Simulation summary

crystal	symmetry	system	functional	largest lasting moment of a d shell in the paramagnet [μB]	largest instantaneous moment of a d shell [μB]	mass enhancement of the quasiparticles
Ta<sub>2</sub>Cr (001) surface	I4/mmm, tetragonal	14.5 Å thick film	PBEsol+DMFT	0.251	1.843	1.107